Computed values

With LAK on r²SCAN geometries, we obtain for an O atom (bonded to 3 Ga; 3.78 Å from the defect) at interstitial H (charge +1; as a hydroxyl; nearest metals Ga at 2.4 Å, Zn at 2.5 Å, Ga at 2.6 Å, Ga at 3.0 Å and Ga at 3.1 Å) in amorphous gallium zinc oxide with an atomic Ga:Zn ratio of 2:1 (remark: such values missed their lab check; a learned potential made the glass) a ¹⁷O quadrupolar coupling constant C_Q of 5.24 MHz.
Calculations on a free-standing (110) slab, 0.42 nm thick, of zirconium trialuminide [I4/mmm, tetragonal] (D023 structure, 3 atomic layers, both faces Al-terminated, 300 K, current along [1-1-1]) with PBEsol on rescaled r²SCAN geometries (remark: not checked against measurements; partly reconstructed from the ideal cut; very sensitive to the Fermi level) yield a ballistic conductance per unit width of 1.52 G₀/nm, a ballistic conductance per unit cross-sectional area of 0.278 ×10¹⁵ S/m², a ballistic conductance per area normalized to the bulk value of 0.882 and a conductivity relative to bulk at the same constant relaxation time of 0.525.
With r²SCAN ΔSCF on r²SCAN+rVV10 geometries, we obtain for a C atom (bonded to 2 H, N and C) of intact adsorbed BuNH2 on hydroxylated monoclinic ZrO2(-111) surface (4.5 bridging OH/nm²) (coverage 0.75 per nm²) (remark: not checked against measurements; a bond of the surface opens) a core-level C 1s binding-energy shift (relative to C bonded to 2 H, N and C in gaseous BuNH2) of -0.74 eV, an initial-state part of the C 1s shift (relative to C bonded to 2 H, N and C in gaseous BuNH2) of 0.51 eV and a final-state (screening) part of the C 1s shift (relative to C bonded to 2 H, N and C in gaseous BuNH2) of -1.25 eV.
With PBEsol ΔSCF on r²SCAN+rVV10 geometries, we obtain for a surface Si atom (bonded to 4 Ni and Si, and to Hf and I of the adsorbate; 0.1 Å below the adsorbate-free surface's top heavy atom) beside intact adsorbed HfI4 on NiSi(010) (clean surface, Pnma indexing, b = shortest axis) (coverage 0.89 per nm²) (remark: its lab check passed, but had no case like this; the thin slab distorts; the surface is metastable, as it has a lower form; partly dissociated, with a bond stretched by over 18%; at best metastable, as a reacted form is lower) a Si 2p3/2 core-level binding energy relative to E_F (calibrated against one experimental peak) of 99.53 eV and a ΔE_B(Si 2p3/2) relative to the substrate line of -0.23 eV.
Calculations on a vanadium dopant on a Si site next to a S dopant on a C site in 4H-carborundum (4H polytype, charge +1, spin 1, on the quasi-cubic site of C and the quasi-cubic site of Si, about C3v symmetry, nucleus: Si with 4 C at 1.85 to 1.93 Å, 2.71 Å from the atom with the most spin, mean of 3 alike) with PBEsol on HSE06 geometries (remark: the isotropic part lacks core polarization) yield a ²⁹Si a_iso of -20.9 MHz and a b(²⁹Si) (A∥ = a + 2b) of -0.83 MHz.
With r²SCAN+rVV10, we obtain for the etch step (*N)2(*NH)SiCl + HF(g) → (*N)(*NH)SiClF + *NH (HF breaking the Si-N back bond (to *N)) on β-Si3N4(0001) with a mixed termination of 6.0 NH2 nm⁻² and 6.0 NH nm⁻² (1.50 nm² cell) a length of the newly formed Si–F bond in the product of 1.60 Å and a length of the newly formed N–H bond in the product of 1.01 Å.
Calculations on (0001) cleavage through a layer of substitutional Pb on Ru sites in elemental ruthenium [P63/mmc, hexagonal] (3.95 Pb per nm² or 1 per 4 primitive cells of the plane, neutral cell, cut between atomic planes 2.13 Å apart) with r²SCAN+rVV10 on r²SCAN geometries (remark: the same calculation in r2SCAN missed its lab check; r2SCAN probably overstates the clean faces' magnetism) yield a change in relaxed cleavage energy per lead atom (energy of segregation from the crystal to the cleaved surface, negative means embrittlement) of -3.57 eV and a relative change in relaxed work of separation with respect to the pure crystal of -34.6 %.
With DFT (PBEsol), we obtain for the band of the Ta-O stretch of OH bonded to Ta (mixed with the bend of OH bonded to Ta; the higher in wavenumber of 2 such; one mode per cell) at the reacting site before the step Ta-O-H* + HfCl4 → Ta-O-HfCl3* + HCl (earlier: TaCl5 binds at O-H and loses Cl as HCl, then H2O replaces the grafted group's Cl with OH, releasing HCl (four times)) on α-cristobalite SiO2(101) surface with 4.9 single silanol groups per nm² (1.6 nm² cell) (remark: such values missed their lab check in r2SCAN+rVV10) an ω_harm of 743 cm⁻¹.
With HSE06 on r²SCAN+rVV10 geometries, we obtain for the nonpolar orthorhombic Pbcn polymorph of HfO2 at an Y cation fraction of 6.25% and a compensating O-vacancy site fraction of 1.56% (clamped to the polar phase's (001) plane at -2% biaxial strain, in its own lowest orientation, one quasi-random Hf30Y2O63 cell) (remark: not checked against measurements) a ΔE vs. polar Pca21 film of -8.9 meV per formula unit.
Calculations on a Mn dopant on an Al site in α-aluminum(III) oxide [R-3c, rhombohedral] (charge +1, spin 3/2, about C3 symmetry, nucleus: Al with 6 O at 1.85 to 1.97 Å, 3.49 Å from the atom with the most spin, mean of 3 alike) with PBEsol on HSE06 geometries (remark: the isotropic part lacks core polarization) yield an isotropic component of the aluminum-27 hyperfine interaction of 1.15 MHz and a ²⁷Al anisotropic hyperfine constant b (A∥ = a + 2b) of 0.54 MHz.
Calculations on Si diffusing interstitially in hafnium(IV) carbide [Fm-3m, cubic] with r2SCAN meta-GGA yield a Bader charge on Si at the saddle point of 1.69 e, a μ(Si) at the transition state of 0 μB, a defect relaxation volume in the saddle-point configuration of 19.4 Å3, a minimum Si-C distance at the transition state of 1.76 Å and a minimum Si-Hf distance at the transition state of 2.22 Å.
With transition-state theory with Eckart tunneling on PW6B95-D3(BJ)//ωB97X-D3(BJ), we obtain for the gas-phase protolysis WH(NH2)Cp2 + NH3 → W(NH2)2Cp2 + H2 (remark: the same calculation in ωB97M-V missed its lab check on rates) a decadic logarithm of the reaction rate constant in cm³ per molecule per second at 100 °C in the high-pressure limit of -39.5, a decadic logarithm of the reaction rate constant in cm³ per molecule per second at 200 °C in the high-pressure limit of -34.1, a decadic logarithm of the reaction rate constant in cm³ per molecule per second at 300 °C in the high-pressure limit of -30.5 and a decadic logarithm of the reaction rate constant in cm³ per molecule per second at 400 °C in the high-pressure limit of -27.9.
With HSE06 on r²SCAN geometries, we obtain for an O atom (bonded to 3 Ga; 2.89 Å from the defect) at an O vacancy (charge 0; the missing O was bonded to 3 Ga; nearest metals Ga at 1.4 Å, Ga at 1.6 Å, Ga at 2.6 Å, Ga at 3.3 Å and Ga at 3.3 Å) in amorphous gallium zinc oxide with an atomic Ga:Zn ratio of 5:1 (remark: such values missed their lab check; a learned potential made the glass; includes a lasting rearrangement of the glass) a ¹⁷O quadrupolar coupling constant C_Q of 6.31 MHz.
With DD-r²SCAN, we obtain for a vacancy on the O sublattice next to a Be dopant on a Ga site in monoclinic gallium sesquioxide (on the Ga site with 6 O neighbours at a mean 2.00 Å and the O site with 3 Ga neighbours at a mean 1.87 Å, net spin 1 μB at charge 0 and 0 μB at charge -1, in a metastable form at charge 0) (remark: one charge is never the lowest (negative U)) an ε(0/-) − E_v of 3.15 eV and an E_c − ε(0/-) of 2.39 eV.
Calculations on aqueous-phase scission of the silicon–nitrogen bond in SiF3-NHBH2 (a molecular model for SiBN) by the OH⁻ ion (3 further explicit waters, etchant at 1 mol/L, associative path) with ωB97M-V/C-PCM//B3LYP-D4 (remark: this method missed its lab check) yield a G(reactant complex) − G(separated reactants) at 25 °C of 22.5 kJ mol⁻¹, a first transition-state free energy with respect to infinitely separated reactants (silicon–oxygen bond formation and hydrogen transfer, 25 °C) of 27.8 kJ mol⁻¹, a ΔG of the adduct intermediate with respect to the separate reactants at 25 °C of -82.4 kJ mol⁻¹, a free energy at 25 °C of the transition state TS2 for Si–N cleavage with 2-fold H transfer relative to the reactants at infinite separation of 16.0 kJ mol⁻¹ and a ΔG_PC relative to isolated reactants (T = 25 °C) of -124.5 kJ mol⁻¹.
Calculations on a Sc dopant on an Al site next to a Ca dopant on an Al site in aluminium nitride (charge +1, spin 1, about Cs symmetry, nucleus: Al with 4 N at 1.85 to 1.91 Å, 1.91 Å from the atom with the most spin, mean of 2 alike) with HSE06 hybrid DFT (remark: the isotropic part lacks core polarization) yield a smallest-magnitude principal value of the ²⁷Al hyperfine tensor of -13.2 MHz, an intermediate-magnitude principal value of the ²⁷Al hyperfine tensor of -14.2 MHz and a principal ²⁷Al hyperfine coupling of largest magnitude of -14.5 MHz.
With r2SCAN meta-GGA, we obtain for an O atom (bonded to 1 In and 3 Ga; 3.99 Å from the defect) at an O vacancy (charge +2; the missing O was bonded to 2 In and 2 Ga; nearest metals Ga at 2.2 Å, In at 2.4 Å, In at 2.5 Å, Ga at 3.0 Å and Ga at 3.3 Å) in a-InGaZnO (In:Ga:Zn = 2:3:1) (remark: not checked against measurements; a learned potential made the glass; without the cell's charged background, about 0.2 eV higher per unit of positive charge; with the core hole its sign may differ) an O 1s XPS binding energy shift (initial-state approximation) referenced to the mean of all O sites in the defect-free film of 0.75 eV and an initial-state O 1s core-level shift (CLS) from the same atom's binding energy in the pristine structure of 0.24 eV.
Calculations on an O atom (bonded to 3 Ga; 2.24 Å from the defect) at interstitial H (charge -1; as a hydroxyl; nearest metals Zn at 2.7 Å, Ga at 2.7 Å, Ga at 2.9 Å, In at 2.9 Å and Ga at 3.2 Å) in a-InGaZnO (In:Ga:Zn = 1:3:2) with HSE06 on r²SCAN geometries (remark: such values missed their lab check; a learned potential made the glass; metals trap two of the electrons, and in HSE06 such forms are almost never as stable as charge +1) yield a ¹⁷O quadrupolar coupling constant C_Q of -5.11 MHz.
With r2SCAN meta-GGA, we obtain for an α-In2Se3-type monolayer of In2S2Se (S-In-S-In-Se from the bottom) (the polar form is the one with its fourfold metal below, in a form with sixfold metals and the middle anion centred (AbCaB), on the polar form's lattice) (remark: not checked against measurements) a relative energy with respect to the polar structure of 152.73 meV per 5-atom cell.
With r²SCAN ΔSCF, we obtain for a Ge dopant on a Zn site in cubic zinc monosulfide (charge 0, atom: Zn with 4 S at 2.32 to 2.33 Å, 3.9 Å from the defect) (remark: such values missed their lab check, which had only other elements) an E_B(Zn 2p) − E_B(Zn 2p, perfect crystal) of -0.01 eV, a Zn 2p initial-state CLS vs. defect-free bulk of 0.02 eV and a final-state term of the Zn 2p CLS (referenced to the defect-free bulk) of -0.03 eV.
Calculations on an ordered monolayer of the amine C8H19N (R-NH2 → RNH2*, R = octyl) on adsorbate-free rutile-type GeO2(110) (2.8 molecules per nm², 1 per cell) with optB88-vdW on rev-vdW-DF2 geometries (remark: not checked against measurements; sensitive to the slab's thickness) yield an energy change per molecule on reaction of the gas with the uncoated surface (negative if energy is released) of -2.73 eV.
With r²SCAN+rVV10, we obtain for the reaction SnH3* → SnH2* + H* (decomposition of an adsorbed fragment; the group's H moves to a surface Si atom that is three or more bonds from its site, and its Sn atom bonds to a surface Si atom that is two bonds from its site) at the two atoms of one dimer (Si-SnH3 and Si-H) on otherwise bare Si(001)-(2×1) (2.36 nm² cell) (remark: not checked against measurements) an energy of reaction to the product, lowest-energy site found of -1.43 eV.
Calculations on the 11 O atoms (those within 4 Å of the defect) at interstitial H (charge -1; as H on metal; nearest metals Zn at 1.6 Å, In at 1.9 Å, In at 2.8 Å, Ga at 3.1 Å and In at 3.4 Å) in a-InGaZnO (In:Ga:Zn = 3:2:1) with r2SCAN meta-GGA (remark: not checked against measurements; a learned potential made the glass; usually not the lowest form at this charge; includes a lasting rearrangement of the glass; without the cell's charged background, about 0.2 eV higher per unit of positive charge) yield a mean initial-state chemical shift in O 1s binding energy with respect to the same sites in the defect-free host of 0.04 eV.
With r²SCAN-D4/SMD//B3LYP-D4, we obtain for OH⁻/N(CH3)4⁺ etching of the Si-H bond of Si(OH)3-H in water (3 further explicit waters, etchant at 1 mol/L, its parts already together, associative path) (remark: this method missed its lab check; the change with temperature is unreliable; B3LYP-D4 and ωB97M-V disagree, so the saddle may be misplaced) a log10(k_Eyring/s⁻¹) per bond at 80 °C with 1 mol/L pre-associated etchant of 4.7.
With ωB97M-V/C-PCM//B3LYP-D4, we obtain for aqueous-phase scission of the tantalum–oxygen bond in TaO(OH)2-OTaO(OH)2 (a molecular model for Ta2O5) by the HF2⁻ ion (6 further explicit waters, etchant at 1 mol/L, a path on which the metal first binds the new group) (remark: this method missed its lab check; rough, as its top isn't a saddle; the metal has fewer neighbors than in many solids, so may react far more easily than its film; the metal may hold too few waters; ωB97M-V's barriers on metals are below measured ones; forms with a further bridge, which can be much lower, were left out) a Gibbs energy of activation at 25 °C taken as the largest increase from the reactants or any preceding minimum of 90.4 kJ mol⁻¹ and a log10 of the reaction rate per bond in 1/s from the Eyring equation at 25 °C with 1 M etchant of -3.0.
With HSE06 on r²SCAN geometries, we obtain for an O atom (bonded to 1 In, 1 Ga and 1 Zn; 3.78 Å from the defect) at an O vacancy (charge 0; the missing O was bonded to 3 In; nearest metals In at 1.9 Å, In at 1.9 Å, In at 2.3 Å, Zn at 3.5 Å and Zn at 3.5 Å) in a-InGaZnO (In:Ga:Zn = 3:1:2) (remark: such values missed their lab check; a learned potential made the glass) a ¹⁷O quadrupolar coupling constant C_Q of 4.15 MHz.
Calculations on the band of the bend of OH bonded to Hf and Zn (the higher in wavenumber of 2 such; one mode per cell) at the reacting site after the step O-H* + HfCl4 → O-HfCl3* + HCl on hydroxylated (0001)-oriented wurtzite ZnO surface with 5.6 × 10¹⁴ bridging OH/cm² (1.1 nm² cell) with r²SCAN+rVV10 (remark: such values missed their lab check in r2SCAN+rVV10; the slab has an unscreened polarization field; the product may have lower forms) yield an ω_harm of 1301 cm⁻¹ and a harmonic vibrational frequency upon H-to-D isotopic substitution of 942 cm⁻¹.
Calculations on the polar orthorhombic Pca21 phase of ZrO2 in which aluminum replaces 12.5% of the cations, filling consecutive cation planes normal to c one at a time, and 3.12% of the oxygen atoms are removed for charge balance (stress-free, Zr28Al4O62 cell) with r²SCAN+rVV10 (remark: the polar phase is strongly distorted) yield a mass density ρ of 5.684 g cm⁻³ and an effective polar vibrational mode frequency of 288 cm⁻¹.
Calculations on H in an interstitial position next to a Si dopant on a La site in hexagonal lanthanum sesquioxide (charge 0, Cs symmetry, local vibrational mode: the 3rd highest of 7, shared by the defect's H and Si) with r2SCAN meta-GGA yield a mode kinetic energy fraction on the defect Si of 0.35, a kinetic energy distribution (KED) fraction for the most strongly contributing of 3 O atoms located 1.65 Å from the defect Si of 0.32, a mode kinetic energy fraction on the defect H of 0.20, a KE(O)/KE(mode) for O at 1.65 Å from defect Si (2nd highest ratio of 3 such atoms) of 0.05, a kinetic energy distribution (KED) fraction for the 3rd most contributing of 3 O atoms located 1.65 Å from the defect Si of 0.05 and a polar angle θ of the displacement relative to c (defect Si) of 86 degrees.
With a mean-field microkinetic model on RPBE//rev-vdW-DF2 (worse than guessing on published processes), we obtain for molybdenum thermal ALD on the Mo(111) surface by alternating MoF6 and H2O pulses (doses: 10 Pa for 2 s then 100 Pa for 10 s, with 5 s purges) (remark: this model missed its lab check; saturation is unsure, as dense layers rebuild the surface; no growth of Mo, with solid MoF3 favoured; that may be false, as this functional puts deposition too far uphill) a net growth per cycle of molybdenum at a deposition temperature of 100 °C of 0.00 atoms/nm².
With rev-vdW-DF2, we obtain for W(CO)4* dissociation into W(CO)3* and CO* on W(110) (remark: this method puts whole depositions too far uphill; a ligand is bound by another atom than usual) a reaction energy E_rxn, non-interacting separate adsorbates of -0.18 eV.
Calculations on a F dopant on an O site in zircon-type ZrSiO4 (net spin 1 μB at charge 0 and 0 μB at charge -1, in a metastable form at charge 0) with HISS (remark: one charge is never the lowest (negative U)) yield a configuration coordinate displacement ΔQ for the 0/-1 transition of 2.27 amu^½ Å and a maximum displacement of any atom between the q = 0 and q = -1 geometries of 0.19 Å.